CoIn6 (P4/mmm), Ge substituting for In (site 2 of 3), 1 in 24 by r²SCAN+SOC => density of states N(E) averaged over approximately EF ± 0.4 eV 0.577 states/eV per atom
LaCuO3 (R-3c), Gd_La, 1 in 8 by r²SCAN => density of states N(E) averaged over approximately EF ± 0.4 eV 0.215 states/eV per atom, near-EF spin polarization -5.55 %, net magnetic moment of the simulation cell (spin only) 6.774 μB, maximum local spin moment 6.948 μB